Simulation summary

| Compound | Space group | System | Functional | Result |
|---|---|---|---|---|
| wurtz-stannite CZSiS | - | n-type conduction | HSE06 with spin–orbit coupling | thermoelectric power at room temperature and a carrier density of 1e+18 cm⁻³ -324 μV/K; thermoelectric power at room temperature and a carrier density of 1e+19 cm⁻³ -146 μV/K; thermoelectric power at room temperature and a carrier density of 1e+20 cm⁻³ -58 μV/K; thermoelectric power at room temperature and a carrier density of 1e+21 cm⁻³ -44 μV/K |
| Li5TaO5 | C2/m | holes | HSE06 with spin–orbit coupling | thermoelectric power at 900 K and a carrier density of 1e+18 cm⁻³ 860 μV/K; thermoelectric power at 900 K and a carrier density of 1e+19 cm⁻³ 661 μV/K; thermoelectric power at 900 K and a carrier density of 1e+20 cm⁻³ 463 μV/K; thermoelectric power at 900 K and a carrier density of 1e+21 cm⁻³ 267 μV/K |
| gittinsite (CaZrSi2O7) | - | n-type conduction | HSE06 with spin–orbit coupling | thermoelectric power at 900 K and a carrier density of 1e+18 cm⁻³ -802 μV/K; thermoelectric power at 900 K and a carrier density of 1e+19 cm⁻³ -604 μV/K; thermoelectric power at 900 K and a carrier density of 1e+20 cm⁻³ -406 μV/K; thermoelectric power at 900 K and a carrier density of 1e+21 cm⁻³ -212 μV/K |
| SbO(AsO4) | C2/c | - | r²SCAN | static dielectric constant κ 8.0 |